Calculations on chlorine interstitial in the subsurface region of tetragonal MoSi2(112) (Si-terminated) (1.2 Cl/nm², most stable site at a depth of 2.15–4.3 Å) with rev-vdW-DF2 (remark: metastable, as a structure with a displaced host atom lies over 1 eV lower) yield a largest host-lattice atomic displacement u_max of 0.72 Å and a host deformation energy of 4.70 eV.
Calculations on an O atom (neighbours In at 2.12 Å (which has 5 O), In at 2.14 Å (5 O), In at 2.16 Å (6 O), In at 2.34 Å (7 O)) in a-InGaO (In:Ga = 3:1) (sample 1, generated by quenching, no defect introduced) with HSE06 ΔSCF on r2SCAN geometries (remark: not checked against measurements; a learned potential made the glass) yield a ΔEB(O 1s) with respect to the pristine-film O average of -0.18 eV.
Calculations on wz-AlN:Zn,Si with 16.7% Zn and 16.7% Si as percentages of all cation sites ((0001)-oriented film at +1% biaxial strain, single Al32Zn8Si8N48 special quasirandom structure) with r2SCAN+rVV10 yield an effective coordination number of aluminum of 3.9, a mean bond length around Al of 1.891 Å, an effective coordination number of zinc of 3.9, a mean bond length around Zn of 2.018 Å, an effective coordination number of silicon of 3.9 and a mean bond length around Si of 1.774 Å.
Calculations on an O vacancy in amorphous In-Ga-Zn oxide (In:Ga:Zn = 2:1:3) (162-atom sample no. 7) with r2SCAN + transition-state theory (remark: a learned potential made the glass; not checked against measurements) yield a base-10 logarithm of the defect diffusivity in cm²/s at 100 °C in the +2 charge state of -20.4, a base-10 logarithm of the defect diffusivity in cm²/s at 200 °C in the +2 charge state of -16.2, a base-10 logarithm of the defect diffusivity in cm²/s at 300 °C in the +2 charge state of -13.4 and a base-10 logarithm of the defect diffusivity in cm²/s at 400 °C in the +2 charge state of -11.4.
Calculations on the H interstitial in 3C-SiC (charge state -1) with HSE06 hybrid DFT yield a H self-force constant (same in all directions) of 7.4 eV/Å².
With ωB97X-D3(BJ), we obtain for gaseous Ru(NMe2)⁺ (quintet, cation of: (dimethylamido)ruthenium) (remark: a ground state's spin is unsure) a r(Ru-N) of 1.929 Å.
With PBE0-D3(BJ) on r2SCAN+rVV10 geometries, we obtain for the reaction Si-O + H2 → Si-H + H-O of one molecule with one Si-O bond in amorphous SiO2 (at one 1.63 Å bond picked as typical, with the attacked Si bonded to 4 O, and the leaving O to 2 Si at an angle of 142° to the bond) (remark: not checked against measurements; a learned potential made the glass) a pre-reaction complex (PRC) formation energy from the free gas molecule and the empty glass host of -0.15 eV.
With PBEsol ΔSCF on r2SCAN+rVV10 geometries, we obtain for an O atom (bonded to H and C) of intact adsorbed EtCOOH on clean Si-Co-Si trilayer-terminated CoSi2(111) (adsorbate coverage of 0.91 per nm²) (remark: its lab check passed, but had no case like this; at best metastable, as a reacted form is lower) an O 1s core-level binding energy (CLBE, Fermi-level reference, aligned to one measured peak) of 533.40 eV.
With r2SCAN meta-GGA, we obtain for the C interstitial in TiAl3 (#139) (lowest-energy site, C coordinated by 4 Al and 2 Ti, C referenced to diamond) (remark: not checked against measurements) an E_sol (no ZPE) of 0.36 eV.
With ωB97X-D3(BJ), we obtain for gaseous GeMe⁻ (triplet, anion of: methylgermanium) a ZPE of 0.934 eV, a lowest harmonic vibrational wavenumber of 490 cm-1 and a highest normal-mode frequency (harmonic) of 3078 cm-1.
Calculations on the gas-phase dissociative electron attachment e⁻ + BH2(OSiMe3) → BH(OSiMe3) + H⁻ with PBE0-D3(BJ)//ωB97X-D3(BJ) (remark: not checked against measurements) yield a reaction threshold energy from thermochemistry at 0 K of 3.58 eV.
With HSE06+D3(BJ)//r2SCAN+rVV10, we obtain for Sn_4 on clean GaN(10-10) (most stable cluster geometry obtained, surface reaction not included) (remark: the same calculation in r2SCAN+rVV10 missed its lab check) a cluster binding energy per atom vs. separated adatoms on the surface (positive = bound) of 0.67 eV, an energy released per atom on forming the adsorbed cluster from free gas-phase atoms (positive if exothermic) of 3.61 eV and an E_frag (2 + 2 atoms, fragments adsorbed) of 1.53 eV.
Calculations on a missing O atom in beta-Ga2O3 (oxygen site having 3 gallium neighbours, mean distance 1.91 Å, excess of spin-up over spin-down worth 0 μB at charge +2 and 1 μB at charge +1, charge +2 relaxed to a metastable form) with r2SCAN meta-GGA (remark: one charge is never the lowest (negative U); such values missed their lab check) yield a relaxation energy in charge state +2, from the equilibrium geometry of charge state +1 of 1.69 eV.
Calculations on a Cu-on-Al antisite defect in CuAl (#12) (Wyckoff multiplicity 2, site symmetry 2/m, β = 125°) with RPBE + dilute-defect thermodynamics (remark: not checked against measurements) yield an E_f^eff (300 °C, stoichiometric) of 0.34 eV, an E_f^eff (300 °C, 0.2 at.% excess Al) of 0.85 eV and an E_f^eff (300 °C, 0.2 at.% excess Cu) of -0.01 eV.
With r2SCAN + transition-state theory, we obtain for a-In-Ga-Zn-O (In:Ga:Zn = 3:1:1) containing an H_i defect (independent structural model 8 with 168 atoms) (remark: a learned potential made the glass; the activation energy is too high, to judge by measurements) a base-10 logarithm of the defect diffusivity in cm²/s at 100 °C in the +1 charge state of -20.1, a base-10 logarithm of the defect diffusivity in cm²/s at 200 °C in the +1 charge state of -16.0, a base-10 logarithm of the defect diffusivity in cm²/s at 300 °C in the +1 charge state of -13.3 and a base-10 logarithm of the defect diffusivity in cm²/s at 400 °C in the +1 charge state of -11.3.
Calculations on the reaction [CH3O]* + Ru(dmbd)(CO)3 → [CH3O]Ru(dmbd)(CO)2* + CO (Ru(dmbd)(CO)3 = tricarbonyl(2,3-dimethylbutadiene)ruthenium) at a full inhibitor layer of trimethoxy(propyl)silane (bound by Si(nPr)(OMe)3 → SiC5H13O2* + CH3O*; 1.7 per nm²), less one molecule per cell, on TiN (100), bare (surface cell area 1.78 nm²) with optB88-vdW//r2SCAN+rVV10 (remark: not checked against measurements; from a constrained structure, not a true saddle; its electronic state is in doubt; the constraint may raise the top) yield a transition-state energy relative to the separated reactants of 0.87 eV and an Ea from the adsorbed state of 2.45 eV.
Calculations on the gas-phase reaction BH2OCH(CH2N(CH3)2)(CH3) → CH3N(CH3)CH2CHCH2 + BH2OH with PBE0-D3(BJ) (remark: the same calculation in ωB97M-V missed its lab check on main-group barriers) yield a transition-state enthalpy relative to reactants at 298 K, one step of 251.5 kJ mol⁻¹ and a one-step entropy of activation (298 K, 1 bar) of -4 J/(mol K).
Calculations on an isolated pair of neutral Tl and Pb atoms (lowest electronic state found, relative to the separate atoms) with scalar-relativistic r2SCAN (remark: not checked against measurements) yield an E_int at R = 1 Å of 429.8 eV and an E_int at R = 1.1 Å of 276.3 eV.
Calculations on the splitting of surface-bound Si3H8 into surface-bound SiH3SiHSiH3 and one hydrogen adatom on the silicon/titanium-terminated (131) face of C54 TiSi2 (a-axis shortest, c-axis longest) with harmonic transition-state theory on r2SCAN+rVV10//rev-vdW-DF2 (remark: the same calculation in rev-vdW-DF2 missed its lab check on barriers; it probably has a faster way to split) yield a base-10 logarithm of the forward reaction rate constant in s⁻¹ at 200 °C of 11.9, a base-10 logarithm of the forward reaction rate constant in s⁻¹ at 300 °C of 12.1, a base-10 logarithm of the forward reaction rate constant in s⁻¹ at 400 °C of 12.3, a log10 of the reverse rate constant in s⁻¹ at 300 °C, per site at unit coverages of 6.7 and a log10 γ at 300 °C, γ = reaction probability per gas-surface collision of 0.0.
With r2SCAN + T-matrix, we obtain for Y on the Ge site in rutile GeO2 (charge state -1) (remark: not checked against measurements; the defect's scattering is probably a little low; a weak resonance can come from the cell's size; rough, as an atom is too loosely held to be harmonic) a frequency of resonant phonon scattering of 1.1 THz.
With HSE06 on r2SCAN geometries, we obtain for an O atom (bonded to 1 In, 1 Ga and 2 Zn at 1.86 to 2.29 Å) in low-density a-InGaZnO4 (ρ = 5.53 g/cm³) (sample 5, generated by quenching, no defect introduced) (remark: such values missed their lab check; a learned potential made the glass) a ¹⁷O NMR quadrupolar coupling parameter C_Q of -3.24 MHz.
Calculations on o-ZrO2 (Pca2₁, polar) (in-plane lattice fixed to the polar phase's (001) plane at +2% biaxial strain, most stable orientation of this phase) with GGA-PBEsol (remark: not checked against measurements) yield a pseudocubic short-axis length of 4.987 Å, an intermediate edge length of the pseudocubic cell of 5.152 Å and a maximum pseudocubic lattice parameter of 5.362 Å.
With rev-vdW-DF2 on r2SCAN+rVV10 geometries, we obtain for one Zn atom on free-standing monolayer 1H-MoS2 with two neighbouring empty S columns (remark: not checked against measurements) a through-sheet diffusion barrier from where the atom lands of 1.86 eV.
With optB88-vdW//r2SCAN+rVV10, we obtain for the reaction [CH2O3S]H* + RuO4 → [CH2O3S]ORuO2(OH)* at a full inhibitor layer of methanesulfonic acid (bound by MeSO3H + NH2* → CH3SO3* + NH3; 3.4 per nm²), less one molecule per cell, on a-Si3N4 slab terminated by NH2 (4.3 nm⁻²) and NH (4.3 nm⁻²) (surface cell area 1.16 nm²) (remark: not checked against measurements; its edge-sharing tetrahedra may be unusually reactive; one patch of a glass that a learned potential made; the slab has a lower form) a final-state energy with products adsorbed, relative to reactants at infinite separation of -0.84 eV.